| Compound | Space group | Method | Remark | Formation energy [eV per atom] | expt. |
|---|---|---|---|---|---|
| LaPdZn2Al | Imm2, #44 | HSE | - | -0.6 | - |
| ordered ZnSe0.75Te0.25 | Pmm2, #25 | PET-OMat-S (machine-learned potential) | doubtful: it includes the strain energy of another functional's geometry | -0.5 | - |
| Yb2ScInO | P4/mmm | r²SCAN | - | -1.6 | - |
| MgCo5 | P-62m | HSE | doubtful | 0.1 | - |
| NbRu3B | Pm-3m | HSE | - | -0.4 | - |
| CrMoNi8 | P4/m, #83 | SevenNet-l3i5 (machine-learned potential) | - | -0.1 | - |
| BiPO4 | Cmcm | optB86b-vdW | - | -2.1 | BiPO4 (monoclinic, P21/c): formation enthalpy -1173 kJ/mol |
| NaInS2 | R-3m, #166 | GGA-PBEsol | - | -0.9 | - |
| La2Cu4Zn2GaSn | C222 | PET-MAD-S 1.6 (machine-learned potential) | - | -0.4 | - |
| Cs2SnCl4Br2 | I4/mmm | LDA | - | -1.7 | - |
| MgHfN2 | I41/amd, #141 | LDA | doubtful: it includes the strain energy of another functional's geometry | -1.8 | - |
| Hg2V2O7 | C2/m, #12 | GGA-PBEsol | - | -1.7 | - |
| Mg2SnSe4 | I-42m, #121 | GGA-PBEsol | - | -0.8 | - |
| SrPdPt2O6 | Cmmm | optB88-vdW | - | -1.3 | - |
| Rb2AsPSe6 | Imm2, #44 | GGA-PBEsol | - | -0.4 | - |
| YRhCuSi2 | I-4m2, #119 | PET-OMAD-S (machine-learned potential) | - | -0.9 | - |
| AlGa2PAs2 | I-4m2, #119 | r2SCAN+D4 | - | -0.5 | - |
| ordered Ta0.4Nb0.6N | P-6m2, #187 | r²SCAN | - | -1.3 | - |
| ZrTiPSe2 | P2/m, #10 | HSE06+D3(BJ) | - | -1.4 | - |
| Bi2Sn3As6 | R3m, #160 | HSE | - | 0.0 | - |
| GeSnO4 | Cc | r²SCAN | - | -1.6 | - |
| AlGa3S2Se4 | Cm, #8 | r²SCAN | - | -0.8 | - |
| MoHgInF6 | P312 | GGA-PBEsol | - | -1.9 | - |
| LiIrO2 | R-3m, #166 | HSE | - | -1.1 | - |
| LaZn3Al | I4mm, #107 | WC | - | -0.4 | - |
| SrMg2Y | Fm-3m, #225 | WC | - | 0.0 | - |
| CsRbCd2As2 | P4mm, #99 | GGA-PBEsol | - | -0.4 | - |
| Ga2S2Se | Imm2 | rSCAN | doubtful: it includes the strain energy of another functional's geometry | -0.8 | - |
| As3Se2 | R-3m, #166 | GGA-PBEsol | - | 0.0 | - |
| ScRuZn2 | I4/mmm, #139 | r²SCAN | - | -0.4 | - |
| Mg2CdZnS4 | Amm2 | MACE-MPA-0 (machine-learned potential) | - | -1.1 | - |
| Au2ZnSnSe3S | Cm, #8 | GGA-PBEsol | - | -0.2 | - |